With HSE06 with spin–orbit coupling, we obtain for CaCuSSe2Y (Cmcm, orthorhombic) an electrical conductivity per relaxation time σ/τ of the undoped material at 900 K of 5.4e-05 ×10¹⁸ per Ω m s.
Calculations on Ca2Bi2O2Se3 (C2/m) with r2SCAN with spin–orbit coupling (remark: The undoped crystal's own electrons and holes change the coefficient by 10 μV/K or more up to 10¹⁸ per cm³ at 900 K, and the second set's often at heavier doping and lower temperature too. Those values hang on the gap, and on giving electrons and holes the same relaxation time. r2SCAN usually makes a gap too narrow. HSE06 gives these bands a gap of 0.97 eV) yield an electrical conductivity per relaxation time σ/τ of the undoped material at 600 K of 0.0034 ×10¹⁸ per Ω m s and an electrical conductivity per relaxation time σ/τ of the undoped material at 900 K of 0.088 ×10¹⁸ per Ω m s.
Calculations on BaAg2GeSeS3 (Cm) with r2SCAN with spin–orbit coupling (remark: The undoped crystal's own electrons and holes change the coefficient by 10 μV/K or more up to 10¹⁸ per cm³ at 900 K, and the second set's often at heavier doping and lower temperature too. Those values hang on the gap, and on giving electrons and holes the same relaxation time. r2SCAN usually makes a gap too narrow. HSE06 gives these bands a gap of 1.44 eV) yield a relaxation-time-normalized electrical conductivity of the undoped crystal along its most conductive axis at 600 K of 0.00081 ×10¹⁸ per Ω m s, a relaxation-time-normalized electrical conductivity of the undoped crystal along its most conductive axis at 900 K of 0.023 ×10¹⁸ per Ω m s, an undoped electrical conductivity over relaxation time along the second principal axis at 600 K of 0.00078 ×10¹⁸ per Ω m s, an undoped electrical conductivity over relaxation time along the second principal axis at 900 K of 0.022 ×10¹⁸ per Ω m s, an undoped electrical conductivity over relaxation time along the third principal axis at 600 K of 0.00045 ×10¹⁸ per Ω m s and an undoped electrical conductivity over relaxation time along the third principal axis at 900 K of 0.013 ×10¹⁸ per Ω m s.
Calculations on Ag2HgGeTe4 (I-4) with r2SCAN with spin–orbit coupling (remark: The undoped crystal's own electrons and holes change the coefficient by 10 μV/K or more up to 10¹⁹ per cm³ at 300 K, up to 10¹⁹ at 600 K and up to 10²⁰ at 900 K, and the second set's often at heavier doping and lower temperature too. Those values, of which some even have their sign reversed, hang on the gap, and on giving electrons and holes the same relaxation time. r2SCAN usually makes a gap too narrow. HSE06 gives these bands a gap of 0.33 eV) yield an intrinsic σ/τ along the a axis at room temperature of 0.40 ×10¹⁸ per Ω m s, an intrinsic σ/τ along the a axis at 600 K of 1.1 ×10¹⁸ per Ω m s, an intrinsic σ/τ along the a axis at 900 K of 2.5 ×10¹⁸ per Ω m s, an intrinsic σ/τ along c at room temperature of 0.44 ×10¹⁸ per Ω m s, an intrinsic σ/τ along c at 600 K of 1.2 ×10¹⁸ per Ω m s and an intrinsic σ/τ along c at 900 K of 2.3 ×10¹⁸ per Ω m s.
Calculations on TaS3 (P21/m) with r2SCAN with spin–orbit coupling (remark: The undoped crystal's own electrons and holes change the coefficient by 10 μV/K or more up to 10¹⁹ per cm³ at 300 K, up to 10²⁰ at 600 K and up to 10²⁰ at 900 K, and the second set's often at heavier doping and lower temperature too. Those values, of which some even have their sign reversed, hang on the gap, and on giving electrons and holes the same relaxation time. r2SCAN usually makes a gap too narrow. HSE06 gives these bands a gap of 0.49 eV) yield a relaxation-time-normalized electrical conductivity of the undoped crystal along its most conductive axis at room temperature of 0.20 ×10¹⁸ per Ω m s, a relaxation-time-normalized electrical conductivity of the undoped crystal along its most conductive axis at 600 K of 2.4 ×10¹⁸ per Ω m s, a relaxation-time-normalized electrical conductivity of the undoped crystal along its most conductive axis at 900 K of 6.5 ×10¹⁸ per Ω m s, an undoped electrical conductivity over relaxation time along the second principal axis at room temperature of 0.15 ×10¹⁸ per Ω m s, an undoped electrical conductivity over relaxation time along the second principal axis at 600 K of 1.6 ×10¹⁸ per Ω m s and an undoped electrical conductivity over relaxation time along the second principal axis at 900 K of 3.9 ×10¹⁸ per Ω m s.
Calculations on Ag2GeHgS2Se2 (Fmm2, orthorhombic) with r2SCAN with spin–orbit coupling (remark: The undoped crystal's own electrons and holes change the coefficient by 10 μV/K or more up to 10¹⁸ per cm³ at 300 K, up to 10¹⁹ at 600 K and up to 10²⁰ at 900 K, and the second set's often at heavier doping and lower temperature too. Those values, of which some even have their sign reversed, hang on the gap, and on giving electrons and holes the same relaxation time. r2SCAN usually makes a gap too narrow. HSE06 gives these bands a gap of 0.82 eV) yield an intrinsic σ/τ along c at room temperature of 0.016 ×10¹⁸ per Ω m s, an intrinsic σ/τ along c at 600 K of 0.39 ×10¹⁸ per Ω m s and an intrinsic σ/τ along c at 900 K of 1.3 ×10¹⁸ per Ω m s.
With HSE06 with spin–orbit coupling, we obtain for CuP3Si2 (Imm2, orthorhombic) an intrinsic σ/τ along c at room temperature of 0.0037 ×10¹⁸ per Ω m s, an intrinsic σ/τ along c at 600 K of 0.16 ×10¹⁸ per Ω m s and an intrinsic σ/τ along c at 900 K of 0.84 ×10¹⁸ per Ω m s.
With r2SCAN with spin–orbit coupling, we obtain for LiNSr (P42/mmc, tetragonal) (remark: The undoped crystal's own electrons and holes change the coefficient by 10 μV/K or more up to 10¹⁸ per cm³ at 600 K and up to 10¹⁹ at 900 K, and the second set's often at heavier doping and lower temperature too. Those values, of which some even have their sign reversed, hang on the gap, and on giving electrons and holes the same relaxation time. r2SCAN usually makes a gap too narrow. HSE06 gives these bands a gap of 1.14 eV) an intrinsic σ/τ along the a axis at 600 K of 0.0099 ×10¹⁸ per Ω m s, an intrinsic σ/τ along the a axis at 900 K of 0.14 ×10¹⁸ per Ω m s, an intrinsic σ/τ along c at 600 K of 0.017 ×10¹⁸ per Ω m s and an intrinsic σ/τ along c at 900 K of 0.23 ×10¹⁸ per Ω m s.